First-principles data

PtHg2K3O6 (space group C2/m, #12); r2SCAN; Pt-site μ_spin magnitude (incl. SOC): 0.21 Bohr magnetons; total spin moment (SOC included): 0.81 μB per formula unit
NpLa3K4S8 (space group R-3m, #166); r2SCAN+rVV10; Np-site μ_spin magnitude (incl. SOC): 3.53 Bohr magnetons; total spin moment (SOC included): 3.87 μB per formula unit